Formula  Case  Functional  Remark  Result
Ru(0001), with a quarter layer of O in hcp hollows (2×2)  reaction Ru(tmm)(CO)3 → C7H5O3Ru* + H* (by C-H scission, on the surface's metal atoms; Ru(tmm)(CO)3 = tricarbonyl(trimethylenemethane)ruthenium) at a full inhibitor layer of (dimethylamino)trimethylsilane (bound by SiMe3(NMe2) → SiC3H9* + C2H6N*; 1.1 per nm²), 1.76 nm² cell  r²SCAN+rVV10  the inhibitors move aside, over an unknown barrier  reacting C-H distance at the transition state 1.66 angstrom; reacting H-Ru distance at the transition state 1.64 angstrom; reacting C-Ru distance at the transition state 2.21 angstrom
bare W(110)  reaction Hf(NMe2)4 → C8H23HfN4* + H* (by C-H scission; Hf(NMe2)4 = tetrakis(dimethylamido)hafnium) at a full inhibitor layer of phenol (bound by phenol → C6H5O* + ½ H2; 2.7 per nm²), 1.48 nm² cell  r²SCAN+rVV10  -  reacting C-H distance at the transition state 1.78 angstrom; reacting H-W distance at the transition state 1.97 angstrom; reacting C-W distance at the transition state 3.24 angstrom